Calculated properties

When Sn5Ge11 (Pmm2, orthorhombic) is calculated with DFT-LDA, the N(E) within ~0.4 eV of E_F is 0.070 states/eV per atom.